Calculated properties

Within r2SCAN, LiBiOSe [P4/nmm] (-2.25% biaxial strain in the (001) plane) is found to have an energy relative to the unstrained cell of 9.267 meV/atom and a mean in-plane stress, positive in tension of -3.830 GPa.

Within WC, Sc4PSe3 [Pm-3m] (+1% biaxial strain in the (111) plane) is found to have an energy relative to the unstrained cell of 1.653 meV/atom and a mean in-plane stress, positive in tension of 1.407 GPa.

AlZnBO4 [I-4] (biaxial ε∥ = +0.8%, (001) plane) was studied in PBEsol, where its energy relative to the unstrained cell equals 0.733 meV/atom and its mean in-plane stress, positive in tension equals 1.458 GPa.

Within r2SCAN, Cu3VS3Se [R3m] (+1.5% uniaxial strain along [11-20], other dimensions held) is found to have an energy relative to the unstrained cell of 1.078 meV/atom and a uniaxial stress, positive in tension of 1.135 GPa.

Within r2SCAN, ordered MgSe0.2Te0.8 [I-4m2] (biaxial ε∥ = -2%, (001) plane) is found to have an energy relative to the unstrained cell of 3.304 meV/atom and a mean in-plane stress, positive in tension of -0.842 GPa.

Ag2PdNiO4 [P2/m] (ε_biax = +2% in the (001) plane, all other strains zero) was studied in r2SCAN+rVV10, where its energy relative to the unstrained cell equals 9.613 meV/atom and its mean in-plane stress, positive in tension equals 5.991 GPa.

AlGaSSe2 [Cc] (biaxial ε∥ = -1.5%, (001) plane) was studied in PET-MAD-S 1.6 (machine-learned potential), where its energy relative to the unstrained cell equals 3.142 meV/atom and its mean in-plane stress, positive in tension equals -1.426 GPa.

ZrCu4S4 [I-42m] (ε_biax = +1.6% in the (110) plane, all other strains zero) was studied in r2SCAN, where its energy relative to the unstrained cell equals 5.154 meV/atom and its mean in-plane stress, positive in tension equals 2.689 GPa.

Within PBEsol, In2Al4P3Sb3 [P3m1] (-3% biaxial strain in the (11-20) plane, other dimensions held) is found to have an energy relative to the unstrained cell of 21.44 meV/atom and a mean in-plane stress, positive in tension of -4.604 GPa.

RhRbCs2Cl6 [Fm-3m] ([110]–[001] shear strain: +3%) was studied in r2SCAN, where its energy relative to the unstrained cell equals 0.393 meV/atom and its shear stress equals 0.131 GPa.

w-BN [P6_3mc] (biaxial ε∥ = +0.5%, (11-20) plane) was studied in PBEsol, where its energy relative to the unstrained cell equals 0.853 meV/atom and its mean in-plane stress, positive in tension equals 5.098 GPa.

SnGaKS4 [I-4] (biaxial ε∥ = +1.5%, (001) plane) was studied in LDA, where its energy relative to the unstrained cell equals 1.592 meV/atom and its mean in-plane stress, positive in tension equals 0.651 GPa.

beta-cristobalite SiO2 [I-42d] ([110]–[001] shear strain: +4.5%) was studied in PET-OMat-S+D3(BJ) (machine-learned potential), where its energy relative to the unstrained cell equals 2.957 meV/atom and its shear stress equals 1.279 GPa.

Within AM05, Hg4CdMg2S7 [R3m] (biaxial ε∥ = +1.5%, (0001) plane) is found to have an energy relative to the unstrained cell of 3.288 meV/atom and a mean in-plane stress, positive in tension of 1.405 GPa.

Within r2SCAN, orthorhombic perovskite ScLaO3 (ε_biax = +1.6% in the (001) plane, all other strains zero) is found to have an energy relative to the unstrained cell of 7.557 meV/atom and a mean in-plane stress, positive in tension of 5.481 GPa.

Within PET-OMAD-S (machine-learned potential), ordered Si0.1Ge0.9 [I-4m2] (uniaxial strain ∥ [110]: +1.6%) is found to have an energy relative to the unstrained cell of 1.461 meV/atom and a uniaxial stress, positive in tension of 1.309 GPa.